DFT results

Compound  System  Theory  Remark  Average segregation energy per solute atom relative to the most stable site in bulk CuAl2 (negative if bound) [eV]
O at the asymmetric 31° grain boundary (-5 -3 4)/(-3 2 1) in θ-CuAl2  lowest-energy solute arrangement identified, 1.81 per nm²  DFT (r2SCAN)  not checked against measurements  -0.26